DFT results

## S3 Se1 Ta1 W1, Cl(S) center (site 1 of 3) in a sheet, 1 of 18 replaced
DFT (PBEsol) results
electronic DOS in a window of about ±0.4 eV centered on the Fermi energy: 0.386 states/eV per atom

## As2 Fe1 P2 Ru3 Y2 (C2)
DFT (PBEsol) results
electronic DOS in a window of about ±0.4 eV centered on the Fermi energy: 0.453 states/eV per atom
alloy formation enthalpy from the I4mm parent compounds YRu2AsP and YFe2AsP: 16.65 meV atom⁻¹

## Ag1 Au3 In3 Pd2 (P-62m), neutral V(Au) center, supercell of 27 atoms
DFT (PBEsol) results
electronic DOS in a window of about ±0.4 eV centered on the Fermi energy: 0.367 states/eV per atom

## Al1 Co2 Hf1 (Fm-3m)
DFT (PBEsol) results
electronic DOS in a window of about ±0.4 eV centered on the Fermi energy: 0.546 states/eV per atom
DOS spin polarization near EF: 32.44 %
largest on-site spin moment: 0.561 Bohr magnetons

## Ga3 La1 Mg4 (P4/mmm), neutral Ga(Mg) center, supercell of 32 atoms
OFR2 results
electronic DOS in a window of about ±0.4 eV centered on the Fermi energy: 0.330 states/eV per atom

## In1 N1 Ti3 (C2/m), Pb(In) center, 1 of 6 replaced
r2SCAN+SOC results
electronic DOS in a window of about ±0.4 eV centered on the Fermi energy: 0.628 states/eV per atom

## Ir2 Si2 Sr1 (Fmmm)
DFT (PBEsol) results
remark: doubtful: it relaxed to a cell whose proportions differ from the given one's by over 8%
electronic DOS in a window of about ±0.4 eV centered on the Fermi energy: 0.289 states/eV per atom

## Sn1 Ta3 (Pm-3n), Cr(Ta) center, 1 of 24 replaced
DFT (PBEsol) results
electronic DOS in a window of about ±0.4 eV centered on the Fermi energy: 0.976 states/eV per atom

## Ca3 N1 Te1 (Pm-3m), neutral N(i) center, supercell of 40 atoms
r2SCAN-L results
electronic DOS in a window of about ±0.4 eV centered on the Fermi energy: 0.317 states/eV per atom

## permingeatite (Cu3SbSe4), Mg(Sb) center, 1 of 4 replaced
HSE06 hybrid DFT results
electronic DOS in a window of about ±0.4 eV centered on the Fermi energy: 0.342 states/eV per atom

## Ga1 Mg9 Sn2 (P4/mmm), In(Sn) center, 1 of 8 replaced
HSE06 hybrid DFT results
electronic DOS in a window of about ±0.4 eV centered on the Fermi energy: 0.331 states/eV per atom

## Ag1 Cu2 Sb1 Se4 (I-42m), Si(Sb) center, 1 of 4 replaced
DFT (PBEsol) results
electronic DOS in a window of about ±0.4 eV centered on the Fermi energy: 0.357 states/eV per atom

## Au2 Sn4 Sr3 (C2/m)
optB88-vdW results
electronic DOS in a window of about ±0.4 eV centered on the Fermi energy: 0.414 states/eV per atom

## double perovskite Ba2FeWO6 (Fm-3m), Bi(Fe) center, 1 of 4 replaced
optB86b-vdW results
electronic DOS in a window of about ±0.4 eV centered on the Fermi energy: 0.245 states/eV per atom
DOS spin polarization near EF: -98.80 %
net spin magnetisation per cell: 11 Bohr magnetons
largest on-site spin moment: 3.531 Bohr magnetons

## C15 NbCo2 (Fd-3m), As substituting for Co, 1 in 16
r2SCAN-L results
electronic DOS in a window of about ±0.4 eV centered on the Fermi energy: 1.426 states/eV per atom

## Fe4 Mn1 Ni15 (P4/mmm), Mo(Fe) center (site 1 of 2), doped with 25% molybdenum
HSE06 hybrid DFT results
electronic DOS in a window of about ±0.4 eV centered on the Fermi energy: 0.209 states/eV per atom
DOS spin polarization near EF: 38.28 %
net spin magnetisation per cell: 27.83 Bohr magnetons
largest on-site spin moment: 3.991 Bohr magnetons